Simulation summary

According to PBEsol, monoclinic rubidium lanthanum scandium sulfide (Rb2LaScS4) [#10] has a formation energy from the elements of -1.82 eV per atom.

According to r2SCAN, cubic intermetallic TiPdZnAl [#216] has a formation energy from the elements of -0.54 eV per atom.

At the PET-OMat-S (machine-learned potential) level, cubic intermetallic CaMgLaGa [#216] shows a formation energy from the elements of -0.31 eV per atom.

According to LAK, tetragonal lithium silver niobium sulfide (LiAg2NbS4) [#111] has a formation energy from the elements of -0.88 eV per atom.

At the rVV10 level, orthorhombic Te3SeO8 [#40] shows a formation energy from the elements of -0.99 eV per atom.

According to r2SCAN, monoclinic ruthenium tungsten nitride (RuW2N3) [#8] has a formation energy from the elements of -0.17 eV per atom.

At the OFR2 level, rhombohedral Mg2Pb3S3Se2 [#160] shows a formation energy from the elements of -0.92 eV per atom.

According to OFR2, trigonal ordered Hf0.5Ti1.5SiC3 [#156] (remark: doubtful: it includes the strain energy of another functional's geometry) has a formation energy from the elements of -0.24 eV per atom.

At the r2SCAN+D4 level, tetragonal strontium zinc sulfide (Sr4ZnS5) [#139] (remark: doubtful: it includes the strain energy of another functional's geometry) shows a formation energy from the elements of -2.06 eV per atom.

According to MS2, rhombohedral potassium gold selenide (K3AuSe2) [#167] (remark: doubtful: it includes the strain energy of another functional's geometry) has a formation energy from the elements of -0.99 eV per atom.

According to PET-OMat-S (machine-learned potential), orthorhombic dimanganese nitride [#58] has a formation energy from the elements of -0.38 eV per atom.

According to r2SCAN, cubic Ba4NaB3N6 [#229] has a formation energy from the elements of -1.22 eV per atom.

At the r2SCAN level, tetragonal intermetallic TiRuPdGa [#119] shows a formation energy from the elements of -0.69 eV per atom.

According to PBEsol, rhombohedral cesium zinc antimonide (Cs4ZnSb2) [#166] has a formation energy from the elements of -0.44 eV per atom.

According to r2SCAN, orthorhombic Ga5N3PAs [#44] has a formation energy from the elements of -0.34 eV per atom.

According to WC, rhombohedral intermetallic Hf2ZnGa3 [#166] (remark: doubtful: it includes the strain energy of another functional's geometry) has a formation energy from the elements of -0.45 eV per atom.